First-principles data

Calculations on the neutral Va_Se defect (next to 1 Ag, 1 Mn and 2 Sn) in orthorhombic AgMnSnSe4 (silver manganese tin selenide) (space group Imma) (28-atom cell, from the pure elements) with PBEsol yield a formation enthalpy of 1.8 eV. With HSE06+D3(BJ), we obtain for the neutral Va_Ta defect in trigonal HfZrTa2Te8 (hafnium zirconium tantalum telluride) (space group P-3m1) (36-atom cell, from the pure elements) (remark: doubtful: it includes the strain energy of another functional's geometry) a formation enthalpy of 2.3 eV. With HSE06, we obtain for the neutral Mg_i defect in tetragonal Sr-Mg-Au-Ga compound Sr2MgAu3Ga4 (space group P-4m2) (30-atom cell, from the pure elements) (remark: doubtful: it includes the strain energy of another functional's geometry) a formation enthalpy of 2.0 eV. With r2SCAN, we obtain for a neutral W-on-Nb antisite in NbW2 (space group P-3m1) (36-atom cell, Nb-rich) a formation enthalpy of 0.2 eV. With PBEsol, we obtain for the neutral Va_O defect in tetragonal CuO (copper oxide) (space group P42/mmc) (under +1.5% of biaxial strain in the (001) plane, 32-atom cell, Cu-rich) a formation enthalpy of 0.9 eV. Calculations on a neutral P vacancy (next to 4 Hf and 5 Ti) in HfTi3P2 (space group I4mm) (30-atom cell, from the pure elements) with HSE06 (remark: doubtful: it includes the strain energy of another functional's geometry) yield a formation enthalpy of 5.5 eV. Calculations on the neutral Pt_V defect in hexagonal V-Fe-Pt compound V2FePt6 (space group P-62m) (27-atom cell, from the pure elements) with SevenNet-l3i5 (machine-learned potential) (remark: not the ground state) yield a formation enthalpy of 1.4 eV. Calculations on the neutral Co_i defect in rock-salt InN (32-atom cell, from the pure elements) with N12 (remark: doubtful: it includes the strain energy of another functional's geometry) yield a formation enthalpy of 3.4 eV. Calculations on the neutral Va_Ba defect (12-fold site) in orthorhombic Ba5Bi3O (barium bismuth oxide) (space group Fmmm) (36-atom cell, from the pure elements) with MACE-MPA-0 (machine-learned potential) (remark: doubtful) yield a formation enthalpy of 2.4 eV. With PET-MAD-S 1.6 (machine-learned potential), we obtain for a neutral Bi vacancy in Sc2Zr2BiAs (space group I4mm) (30-atom cell, from the pure elements) a formation enthalpy of 3.3 eV. With r²SCAN+D3(BJ), we obtain for the neutral H_i defect in orthorhombic MgTa2N4 (magnesium tantalum nitride) (space group Cmcm) (42-atom cell, from the pure elements) a formation enthalpy of 0.1 eV. Calculations on the neutral Va_P defect (site 1 of 4) in trigonal Al3NP2 (space group P3m1) (48-atom cell, from the pure elements) with LDA (remark: doubtful: it includes the strain energy of another functional's geometry) yield a formation enthalpy of 2.7 eV. With MACE-MPA-0+D3(BJ) (machine-learned potential), we obtain for a neutral Ba vacancy in Ba2ScBiO6 (space group R-3) (30-atom cell, from the pure elements) a formation enthalpy of 9.1 eV. Calculations on the neutral W_Mo defect (site 2 of 2) in monoclinic TaWMo2N4 (tantalum tungsten molybdenum nitride) (space group C2) (24-atom cell, from the pure elements) with r2SCAN yield a formation enthalpy of 0.5 eV. With r2SCAN, we obtain for a neutral vanadium-on-W antisite in rhombohedral Ta-V-W compound Ta2V3W (space group R-3m) (24-atom cell, from the pure elements) a formation enthalpy of 0.3 eV. With PBEsol, we obtain for the neutral Va_Ta defect in tetragonal Ti-Ta-Sn compound Ti2TaSn (space group P42/mmc) (32-atom cell, from the pure elements) a formation enthalpy of 1.4 eV. With SevenNet-l3i5 (machine-learned potential), we obtain for a neutral S interstitial in Na2Nb2Se3S (space group P3m1) (32-atom cell, from the pure elements) a formation enthalpy of 1.0 eV. With r2SCAN, we obtain for a neutral S-on-Se antisite (next to 4 Zn) in Cd2Zn3S2Se3 (space group Cm) (30-atom cell, from the pure elements) a formation enthalpy of -0.2 eV. With BEEF-vdW, we obtain for the neutral Va_Fe defect (site 1 of 2) in hexagonal Fe-Ni compound FeNi2 (space group P-62m) (27-atom cell, Fe-rich) (remark: doubtful: it includes the strain energy of another functional's geometry) a formation enthalpy of 1.2 eV. With MS-B86bl, we obtain for the neutral Ag_In defect in cubic Ag-In-Bi compound AgInBi (space group F-43m) (24-atom cell, from the pure elements) (remark: doubtful) a formation enthalpy of 0.2 eV. Calculations on the neutral As_In defect in orthorhombic InGa2AlAs4 (indium gallium aluminum arsenide) (space group Pmm2) (32-atom cell, from the pure elements) with r2SCAN yield a formation enthalpy of 2.1 eV. Calculations on a neutral Al-on-Y antisite (13-fold site) in Y9Al3N2 (space group P-3m1) (28-atom cell, from the pure elements) with r2SCAN yield a formation enthalpy of 0.4 eV. With PBEsol, we obtain for the neutral Ag_Sc defect (next to 6 Ag, 4 Mg and 4 Sc) in triclinic Mg-Sc-Ag compound Mg2Sc3Ag3 (space group P-1) (32-atom cell, from the pure elements) (remark: doubtful: it relaxed to a cell whose proportions differ from the given one's by over 8%) a formation enthalpy of 0.3 eV. Calculations on the neutral B_N defect in tetragonal B2CoN2NiY2 (space group P-4m2) (32-atom cell, from the pure elements) with r²SCAN+rVV10 yield a formation enthalpy of 3.9 eV.